DFT results

2H-MoS₂, Mo-site Ir (IrMo), optimal growth conditions for doping, Ir at -0.39 eV and Mo at -1.77 eV on a chemical-potential scale where the pure elements are 0; r²SCAN+rVV10 with HSE06 band edges (remark: the defect may not keep this charge in a larger cell; not checked against measurements); formation energy at the VBM for charge state +3: 3.18 eV; formation energy at the VBM for charge state +2: 2.79 eV
gaseous TiCl(NMe2)2, name: chlorobis(dimethylamido)titanium; r²SCAN-D4//ωB97X-D3(BJ) (remark: not checked against measurements; a ground state's spin is unsure); adiabatic electron affinity (EA_a): 0.47 eV; vertical detachment energy of the anion: 0.87 eV
the aqueous equilibrium [TiF(OH)(H2O)4]²⁺ ⇌ [TiOF(H2O)4]⁺ + H⁺; r²SCAN-D4/SMD//B3LYP-D4 with no outer waters and a literature proton hydration energy (remark: the same calculation in ωB97M-V/SMD missed its lab check; the method's mean absolute error on like measurements is 4.0 log units); pKa (25 °C): -6.5
gas-phase reaction of RhCl(CO)₂ with HN(CH₃)₂ to form Rh(N(CH₃)₂)(CO)₂ by proton transfer and HCl elimination; collision-limit rate theory on r²SCAN-D4//ωB97X-D3(BJ) (remark: the same calculation in ωB97M-V missed its lab check on rates; no saddle was found, and the real rate may be far lower; the pair may be trapped as a complex); decadic logarithm of an upper limit on the reaction rate constant in cm³ per molecule per second at 100 °C in the high-pressure limit: -17.8; decadic logarithm of an upper limit on the reaction rate constant in cm³ per molecule per second at 200 °C in the high-pressure limit: -16.4; decadic logarithm of an upper limit on the reaction rate constant in cm³ per molecule per second at 300 °C in the high-pressure limit: -15.4; decadic logarithm of an upper limit on the reaction rate constant in cm³ per molecule per second at 400 °C in the high-pressure limit: -14.7
monoclinic HfO₂ (P21/c) alloyed with Te at 3.12% of the metal sites, cell and ions relaxed to zero stress, single Hf₃₁TeO₆₄ SQS cell; HSE (remark: not checked against measurements); mean optical dielectric constant: 4.32
the aqueous cleavage of the Si-N bond of SiF3-N(SiH3)2 (a cluster model of silicon nitride) by HF2⁻, 3 further explicit waters, etchant at 1 mol/L, associative path; B3LYP-D4/C-PCM (remark: this method missed its lab check; ωB97M-V's Si-N barriers are far below those from measured etch rates); free energy rise between the two structures that determine the ωB97M-V barrier (25 °C): 28.9 kJ mol⁻¹
the gas-phase dissociative electron attachment e⁻ + AlH3(C2H4) → AlH2(C2H4)⁻ + H; ωB97M-V//ωB97X-D3(BJ) (remark: not checked against measurements); 0 K thermochemical threshold energy: 1.40 eV
bare W(110) substrate, ordered monolayer of the carboxylic acid C3H6O2 (R-COOH → RCOO* + ½ H2, R = ethyl); BEEF-vdW on rev-vdW-DF2 geometries (remark: not checked against measurements; a small difference, which magnifies errors; at one density or more, a carboxylate has bent over, and binds through its carbon too); incremental reaction energy per added molecule (3.54 → 4.04 nm⁻², negative if exothermic): -3.9 eV
the gas-phase dissociation ZnH(tBu)⁻ → ZnH + tBu⁻; ωB97M-V//ωB97X-D3(BJ) (remark: not checked against measurements; the ion is at best metastable); dissociation energy at 0 K: 2.33 eV
Si(001)-(2×1) surface terminated with hydrogen except at the reaction site, band of the wag of H bonded to B and Si (mixed with the motion of the slab's own bonds; twist of BH2 bonded to two Si; one mode per cell) at the reacting site after the step B2H6(g) → BH3* + BH3(g) (at the two atoms of one dimer (bare Si and bare Si)), lateral cell size 2.4 nm²; GGA-PBEsol (remark: the product may have lower forms; less sure, as it couples to atoms that were held); harmonic vibrational frequency: 429 cm-1
Cu₂O(100) with 5.6 bridging OH/nm² (model of native copper oxide), reaction [C4H9S]* + MoCl5 → Cl* + [C4H9S]MoCl4 at a full inhibitor layer of butanethiol (bound by BuSH + OH* → C4H9S* + H2O; 5.6 per nm²), 1.43 nm² surface unit cell, gas-phase pressure of 10 Pa; transition-state theory on rev-vdW-DF2//r²SCAN+rVV10 (remark: not checked against measurements; a higher saddle may lie on the way; a surface atom is drawn up, over an unknown barrier; from a constrained structure, not a true saddle; includes a rearrangement of the surface; the top may be a constrained point on the way into the layer; with estimated vibrations); log10 of the reactive sticking probability at 400 °C: -20.8
bare Mo(110) vs. a-SiO₂ (4.1 OH/nm²), initial uptake of bis(ethylbenzene)molybdenum after the inhibitor acetic acid (100 Pa; a layer with a one-molecule gap in each cell wherever it stays), precursor partial pressure 10 Pa; transition-state theory on rev-vdW-DF2//r²SCAN+rVV10 (no better than guessing on published processes) (remark: this method missed its lab check on sticking probabilities; first steps on ideal surfaces, not a film's selectivity; one patch of a glass that a learned potential made; the slab has a lower form; this approach missed its lab check on selectivity; uptake on SiO2 is rough); log10 of the relative uptake rate on Mo(110) versus SiO₂ at 150 °C: 21.2
h-BN (P63/mmc), interstitial Mg; r²SCAN+rVV10; nearest-neighbour Mg–B distance, charge state +1: 2.22 Å
clean (0001) surface of ruthenium, one impact of a neutral 25 eV Ar atom, incident along the normal, aimed at a point 0.1 Å from the middle of the widest gap between the top atoms, on a line that passes 1.46 Å from Ru at the top and 1.58 Å from Ru at the top, slab at 0 K, at the moment of the greatest force on the projectile; RPBE on r²SCAN geometries (remark: not checked against measurements; one trajectory, not a mean); potential energy with respect to the substrate at rest and the projectile at infinite separation: 15.90 eV
near-interfacial V_O in an amorphous SiO₂/InGaZnO₄ bilayer, both layers amorphous, interface 2, depth 5.6 Å into a-SiO₂, 2 silicon neighbors; HISS (remark: one site in one model; not converged with the cell's size; the same calculation in HSE06 missed its lab check); Hubbard U of the defect level, U_eff, with q = +1 as the middle charge state: -3.57 eV
Pt migration along the Σ5 (210)[001] symmetric tilt grain boundary in fcc Cu; GGA-PBEsol (remark: the same calculation in r2SCAN missed its lab check); Ea along [001], with any defect formation energy included: 1.27 eV; Ea along [1-20], with any defect formation energy included: 1.33 eV; minimum activation energy over directions, referenced to bulk diffusion: -1.15 eV; ΔQ + E_seg for the direction of lowest activation energy, with ΔQ = Qgb − Q_bulk: -1.48 eV
P63mc 4H-SiC with 6.25% Ga occupancy of the Si sublattice (3.0×10²¹ cm⁻³), periodic array of neutral dopants, site beside 4 C (hexagonal), at the undoped r2SCAN lattice, site symmetry 3m; r²SCAN (remark: not checked against measurements; another form is close in energy, and other methods may prefer it); mean bond distance between the gallium atom and its first neighbours: 1.987 Å; distance from Ga to its closest neighboring atom: 1.973 Å; maximum Ga–ligand bond length: 1.991 Å; Ga offset from the regular lattice position: 0.03 Å; avg. NN bond length of the replaced host atom (undoped): 1.888 Å; average linear lattice strain if the cell were allowed to relax: 0.417 %
gas-phase dissociation AsH2(NHtBu) → AsH2 + NHtBu; ωB97M-V//ωB97X-D3(BJ) (remark: not checked against measurements); BDE(0 K): 2.50 eV
AlN (wurtzite), Sc content 25% of cation sites, single-domain (0001) epitaxial film, +1% biaxial strain, alloy modeled by one Al₃₆Sc₁₂N₄₈ SQS; DFT-LDA (remark: not checked against measurements); d33,eff of a clamped film along the film normal: 14.14 pm/V
gas-phase reaction InCl(OiPr)2 → In(OiPr)2 + Cl; PBE0-D3(BJ) (remark: not checked against measurements); bond dissociation enthalpy, ΔH_298: 364.3 kJ mol⁻¹; reaction entropy ΔSr (298 K, 1 bar): 135 J/(mol K)
(allyl)(cyclopentadienyl)palladium adsorbed on α-cristobalite SiO2(101) with 4.9 single silanols per nm², molecularly adsorbed at 0.61 per nm²; r²SCAN+rVV10 (remark: this method missed its lab check); adsorption energy (negative if bound): -0.81 eV
ZnO (P63mc), I1 stacking fault on (0001); LDA on r²SCAN geometries (remark: not checked against measurements); planar fault energy: 25.6 mJ/m²
(031) twin boundary of monoclinic HfO₂; GGA-PBEsol (remark: not checked against measurements; the cut leaves faces that lie above the crystal's plain ones); work of separation per unit area: 2.41 J/m2
hydrogenated amorphous carbon (a-C:H) with 36% H (modelled as C96H54), one H2 molecule; r²SCAN+rVV10 (remark: not checked against measurements; the glass is a bond-switching model); median over 5 cells of the minimum solution energy (relative to the free gas, negative if bound): -0.13 eV; zero-point-corrected solution energy at the lowest-energy site (gas-phase reference, negative when bound, median over 5 cells): -0.09 eV
single gas-phase pair of neutral Mn and Rh atoms, lowest-energy electronic solution found, head-on encounter, energy as ECM; scalar-relativistic ωB97M-V (remark: not checked against measurements); closest-approach distance at 1000 eV: 0.600 Å; closest-approach distance at 3000 eV: 0.4199 Å
Al, In on a lattice site (InAl); RPBE (remark: the same calculation in PBEsol missed its lab check); relaxation volume: 11.1 Å^3; rate of change of formation energy with (111) in-plane biaxial tensile strain: -57 meV/%; dE_f/dε (uniaxial stress ∥ [100], tensile ε > 0): -15 meV/%
thermal ALD cycle MoBr₄ → purge → Si₃H₈ → purge for Mo₃Si on the Si-terminated (110) surface of Mo₃Si, doses: 10 Pa for 2 s then 100 Pa for 10 s, with 5 s purges; a mean-field microkinetic model on r²SCAN+rVV10//rev-vdW-DF2 (worse than guessing on published processes) (remark: this model missed its lab check; growth from the precursor alone may be false; some by-products' volatility is assumed; self-limited growth, off the film's composition; the amount may depend on the film's assumed reach; the outcome rests on a by-product's vapour pressure, which is very unsure); net Mo loading per cycle at T = 400 °C: 25 atoms/nm²; net Si loading per cycle at T = 400 °C: 50 atoms/nm²
SiMe3Cl adsorbed on Ir(111), with a quarter layer of O in fcc hollows (2×2), coverage 0.98 per nm², reacted: split into SiC3H9 (on O) and Cl (on Ir), 1 Si-Cl bond opened; rev-vdW-DF2 (remark: not checked against measurements; other products may be lower); reactive adsorption energy from the gas (negative if exothermic): -1.36 eV
one Ir atom on free-standing monolayer 1T-SnS2 with two S vacancies, one in each face and as close as they can be; rev-vdW-DF2 on r²SCAN+rVV10 geometries (remark: not checked against measurements); through-sheet diffusion barrier from where the atom lands: 2.26 eV
Ti(CH3CH(CH3)O)(CH3C(CH3)O) adsorbed on Al-terminated Al3Ti(110); rev-vdW-DF2 (remark: the program warned about an electronic state); adsorbate net charge from Bader charge analysis: -1.21 e; adsorption-induced work function change at a coverage of one adsorbate per 1.4 nm²: -0.68 eV; ω_max of the adsorbate (harmonic): 3016 cm-1
H-covered Si₀.₅Ge₀.₅(100)-(2×1) in which both atoms of every dimer carry one H each, reaction Ge-H* + Si2H6 → Ge-SiH2(SiH3)* + H2, 1.22 nm² surface unit cell, gas-phase pressure of 10 Pa; transition-state theory on r²SCAN+rVV10 (remark: this method missed its lab check on sticking probabilities; one random arrangement of the alloy); log10 of the first-order pre-exponential factor for reaction of the adsorbed species in s⁻¹ at 250 °C: 12.1; common logarithm of the forward reaction rate coefficient (per second, from the adsorbed state) at 250 °C: -6.9
EtOH adsorbed on bare β-Mo2N(001), molecularly adsorbed at 0.69 per nm²; r²SCAN+rVV10 (remark: the surface is metastable, as it has a lower form); Q_Bader(adsorbate), net: -0.02 e; work function change upon adsorption: -0.56 eV